Computed values

Task: estimate the hybrid DFT (HSE06) result for the (100) facet of Mn2 Si2 Y1 (space group I4/mmm) (7.7 Å film) (remark: doubtful: it includes the strain energy of another functional's geometry).
Answer: surface energy 1.7 J/m²

Q: What does HSE06+D3 give for a sheet of Al2Si2P3Br3 (space group P31m) (4 layers) (remark: doubtful)?
A: The electron affinity is 4.2 eV.